First-principles data

When S_{O} (site 1 of 2) in BaSr₅O₆ in C2/m (1 in 18) is calculated with HSE06 hybrid DFT, the theoretical widest gap in the density of states around EF is 4.118 eV and the theoretical HOMO-LUMO gap is 4.118 eV.